Computed values

[hybrid DFT (HSE06)] AlSiCN (P3m1): computed direct gap Eg^dir = 2.78 eV
[DFT (r2SCAN)] AcSnGe (I41md): B0 = 56 GPa
[r2SCAN+rVV10] (01-12)-oriented Ge11MoTe8Se4 surface (P3m1): E_surf = 0.37 J/m²
[a search for surface states (r2SCAN+rVV10)] In7Te10 (R32) (remark: may differ on a face or cut of like energy; a learned potential puts a cut that couldn't be used 0.11 J/m² lower): computed band gap narrowing due to unoccupied surface states = 0.10 eV, computed extension of filled surface states into the gap from the valence band edge = 0.04 eV, computed total extent of surface states into the band gap = 0.14 eV
[r2SCAN+rVV10] (001)-oriented NaWS3 surface (P-1): E_surf = 0.34 J/m²
[r2SCAN+rVV10] Ag6(SO4)(SeO4)F2 (F-43m): average volume per atom = 14.0 Å^3/atom
[r2SCAN+U] molybdenum(III) oxide (Pbcn): shear modulus G = 61 GPa, Young's modulus E = 167 GPa
[DFT (r2SCAN)] RhAl2 (I4/mmm): shear modulus G = 54 GPa, Young's modulus E = 147 GPa
[r2SCAN+rVV10] AlV(P2O7)2 (P-1): average volume per atom = 13.0 Å^3/atom
[hybrid DFT (HSE06)] Ba3Sr4Ca2Mg6Cu6P12 (P-3): magnetization M = 0.00 μB per atom
[DFT (r2SCAN)] Sr2Pt6Si (R-3m): average volume per atom = 18.5 Å^3/atom
[hybrid DFT (HSE06)] Ga2SiO5 (C2/m): computed band gap = 4.64 eV
[hybrid DFT (HSE06)] Ac2SbN (P4/nmm): computed band gap = 0.37 eV
[PBE0] Y7AlGeSi7O28 (P1): ΔHf = -3.22 eV per atom
[DFT (r2SCAN)] K2ZnSe2 (Ibam): B0 = 24 GPa
[DFT (r2SCAN)] Sc4Pd3Sn (Im-3m): density = 6.72 g cm⁻³, energy relative to the most stable decomposition products = 70 meV/atom, cohesive energy = 4.76 eV per atom, DOS at the Fermi level = 0.57 per eV per atom
[DFT (r2SCAN)] Hf5In2B8 (P-6m2): shear modulus G = 103 GPa, Young's modulus E = 260 GPa
[DFT (r2SCAN)] NbV3Re4 (I4/mmm): density = 14.25 g cm⁻³, energy relative to the most stable decomposition products = 44 meV/atom, cohesive energy = 6.70 eV per atom, DOS at the Fermi level = 0.39 per eV per atom
[DFT (r2SCAN)] NiRh3Al5O (I-4m2): magnetization M = 0.00 μB per atom
[DFT (r2SCAN)] monoclinic Y2MoO6: shear modulus G = 57 GPa, Young's modulus E = 149 GPa
[DFT (r2SCAN)] CdTi4(AsO4)6 (R-3): magnetization M = 0.00 μB per atom
[r2SCAN+rVV10] Ba13Hg2Te13 (I4/mmm): magnetization M = 0.00 μB per atom
[DFT (r2SCAN)] Y2Co3GaO8 (P-1): B0 = 155 GPa
[r2SCAN+D4] Hf8Te7 (I4mm): shear modulus G = 23 GPa, Young's modulus E = 58 GPa